| compound | system | method | remark | initial-state contribution to the Ga 1s binding energy shift from the average over Ga atoms in the defect-free film [eV] | initial-state gallium 1s core-electron binding energy minus that of the same atom without the defect [eV] |
|---|---|---|---|---|---|
| amorphous InGaZnO4 | Ga atom (bonded to 4 O; 3.68 Å from the defect) at interstitial H (charge -1; as H on metal; nearest metals Ga at 1.6 Å, Zn at 1.7 Å, In at 2.9 Å, Zn at 3.0 Å and Zn at 3.5 Å) | DFT (r2SCAN) | not checked against measurements; a learned potential made the glass; usually not the lowest form at this charge; includes a lasting rearrangement of the glass; without the cell's charged background, about 0.2 eV higher per unit of positive charge; with the core hole its sign may differ | 0.20 | 0.26 |